Calculated properties

At the HSE06 level, the (11-20) surface of NiCu4Al2 (R3m) (5.3 Å film) shows a density of electronic states g(E) within roughly 0.2 eV on either side of the Fermi level of 0.340 states/eV per atom.
According to r²SCAN, a (110)-oriented BiMg$_2$Pd surface (#123) (thickness t = 9.3 Å) (remark: doubtful) has a density of electronic states g(E) within roughly 0.2 eV on either side of the Fermi level of 0.481 states/eV per atom.
According to GGA-PBEsol, the (10-10) surface of Pd6Cu2Ge (P-62m) (18.8 Å film) has a density of electronic states g(E) within roughly 0.2 eV on either side of the Fermi level of 0.513 states/eV per atom.
According to r²SCAN, a (11$\bar{2}$0)-oriented film of GaNi$_2$Y (thickness: approx. 12 Å, indexing: ordered cell) has a density of electronic states g(E) within roughly 0.2 eV on either side of the Fermi level of 0.680 states/eV per atom.
According to LDA, YAu2Ga2 (I4/mmm) has a density of electronic states g(E) within roughly 0.2 eV on either side of the Fermi level of 0.451 states/eV per atom.
At the GGA-PBEsol level, a (100)-oriented As$_2$SeSiY$_4$ surface (#119) (thickness t = 5.7 Å) shows a density of electronic states g(E) within roughly 0.2 eV on either side of the Fermi level of 0.095 states/eV per atom.
At the vdW-DF3-opt2 level, a (110)-oriented Rh$_3$Sb$_4$Sr$_2$ surface (#69) (thickness t = 10.3 Å) shows a density of electronic states g(E) within roughly 0.2 eV on either side of the Fermi level of 0.541 states/eV per atom.
According to HSE06, a (001)-oriented ScTeZr surface (#129) (thickness t = 7.9 Å) has a density of electronic states g(E) within roughly 0.2 eV on either side of the Fermi level of 1.092 states/eV per atom.
At the HSE06 level, a (11$\bar{2}$0)-oriented CuGaY$_4$Zn$_2$ surface (#166) (thickness t = 12.4 Å) shows a density of electronic states g(E) within roughly 0.2 eV on either side of the Fermi level of 0.614 states/eV per atom.
According to GGA-PBEsol, a (001)-oriented Nb$_4$Ti surface (#12) (thickness t = 8.3 Å) has a density of electronic states g(E) within roughly 0.2 eV on either side of the Fermi level of 1.517 states/eV per atom.
According to v2-sregTM, a (100)-oriented CuHfPdSi$_2$ surface (#119) (thickness t = 3.8 Å) has a density of electronic states g(E) within roughly 0.2 eV on either side of the Fermi level of 0.556 states/eV per atom.
According to HSE06, a (010)-oriented film of IrTi (film thickness ca. 8 Å, Miller indices {110} referred to the underlying tetragonal lattice) has a density of electronic states g(E) within roughly 0.2 eV on either side of the Fermi level of 0.556 states/eV per atom.
At the HSE12 level, Al$_4$Ir$_3$Rh (#139) shows a density of electronic states g(E) within roughly 0.2 eV on either side of the Fermi level of 0.172 states/eV per atom.
According to r²SCAN, a (10-11) film of HfB2 (about 15 Å thick, with Ti for the outermost Hf) has a density of electronic states g(E) within roughly 0.2 eV on either side of the Fermi level of 0.185 states/eV per atom.
According to GGA-PBEsol, a (110)-oriented Al$_4$Ir$_2$NiRu surface (#99) (thickness t = 4.2 Å) has a density of electronic states g(E) within roughly 0.2 eV on either side of the Fermi level of 0.883 states/eV per atom.
At the r2SCAN+SOC level, a (110)-oriented CaGa$_2$Ni surface (#63) (thickness t = 3.7 Å) (remark: doubtful) shows a density of electronic states g(E) within roughly 0.2 eV on either side of the Fermi level of 0.543 states/eV per atom.
At the r2SCAN+SOC level, a (101)-oriented Nb$_2$Ta$_5$ surface (#139) (thickness t = 9.7 Å) shows a density of electronic states g(E) within roughly 0.2 eV on either side of the Fermi level of 1.031 states/eV per atom.
At the optB86b-vdW level, CoPt$_3$ (#221) shows a density of electronic states g(E) within roughly 0.2 eV on either side of the Fermi level of 1.450 states/eV per atom, a mean Fermi speed of 3.169 10⁵ m/s, a DOS spin polarization near E$_F$ of -40.68 % and a highest spin magnetic moment among all atomic sites of 1.927 μB. As measured, it has an ordered moment of 1.64 μB (L1_2 ordered, for Co, bulk, chemically ordered, polarized neutron scattering).
At the GGA-PBEsol level, a (100)-oriented MoV$_5$ surface (#65) (thickness t = 4.2 Å) shows a density of electronic states g(E) within roughly 0.2 eV on either side of the Fermi level of 1.567 states/eV per atom.
According to BEEF-vdW, the (001) surface of HfFeGe (I4/mmm) (6.6 Å film) has a density of electronic states g(E) within roughly 0.2 eV on either side of the Fermi level of 0.909 states/eV per atom, a DOS spin polarization near E$_F$ of 20.51 % and a highest spin magnetic moment among all atomic sites of 2.020 μB.
According to HISS, a (110)-oriented GaNiSc$_2$ surface (#123) (thickness t = 6.8 Å) (remark: doubtful) has a density of electronic states g(E) within roughly 0.2 eV on either side of the Fermi level of 0.396 states/eV per atom.
According to LDA, a (010)-oriented BiSbSc$_2$ surface (#57) (thickness t = 10.8 Å) has a density of electronic states g(E) within roughly 0.2 eV on either side of the Fermi level of 0.215 states/eV per atom.
According to r2SCAN+SOC, a (100)-oriented HfPt$_2$ScSr surface (#119) (thickness t = 6.8 Å) has a density of electronic states g(E) within roughly 0.2 eV on either side of the Fermi level of 0.793 states/eV per atom.
According to GGA-PBEsol, a (010)-oriented Au$_6$In$_2$Pd surface (#12) (thickness t = 4.1 Å) (remark: doubtful: the cells may differ in a second way, such as a distortion that only some of them made, so their differences needn't come from the stated change) has a density of electronic states g(E) within roughly 0.2 eV on either side of the Fermi level of 0.266 states/eV per atom.
According to r²SCAN, a (101)-oriented film of NbPd (slab thickness ca. 9 Å, Miller indices {111} in the underlying cubic lattice, Mn substitution at the outermost Nb positions) has a density of electronic states g(E) within roughly 0.2 eV on either side of the Fermi level of 0.688 states/eV per atom, a DOS spin polarization near E$_F$ of -3.01 % and a highest spin magnetic moment among all atomic sites of 4.248 μB.
According to HSE06, a (110)-oriented AlCuPt surface (#216) (thickness t = 8.2 Å) has a density of electronic states g(E) within roughly 0.2 eV on either side of the Fermi level of 0.267 states/eV per atom.
At the GGA-PBEsol level, the (001) surface of rutile-type PdF2 (P42/mnm) (5.2 Å film) shows a density of electronic states g(E) within roughly 0.2 eV on either side of the Fermi level of 0.894 states/eV per atom.
According to LDA, CrRh (P4/mmm) has a density of electronic states g(E) within roughly 0.2 eV on either side of the Fermi level of 0.917 states/eV per atom and a mean Fermi speed of 4.223 10⁵ m/s.
According to BLYP, the (11-20) surface of Ni3Ga2Al (P-3m1) (8.1 Å film) has a density of electronic states g(E) within roughly 0.2 eV on either side of the Fermi level of 0.509 states/eV per atom.
At the r²SCAN level, a (110)-oriented film of AgBiMg (film thickness ~12 Å) shows a density of electronic states g(E) within roughly 0.2 eV on either side of the Fermi level of 0.177 states/eV per atom.
According to HSE06, the (010) surface of V3C (Pnma) (6.5 Å film) has a density of electronic states g(E) within roughly 0.2 eV on either side of the Fermi level of 0.453 states/eV per atom.
According to GGA-PBEsol, the (110) surface of MgZrRhZn (F-43m) (9.1 Å film) has a density of electronic states g(E) within roughly 0.2 eV on either side of the Fermi level of 0.775 states/eV per atom.